Computed values

We ran RPBE on Si3GeN4SeO (P1, triclinic) (P1 site ordering, fraction of unlike pairs = 54%) (remark: doubtful: it includes the strain energy of another functional's geometry) and found that its total energy minus that of the P1 configuration in which 46% of pairs are unlike is 54.52 meV per atom.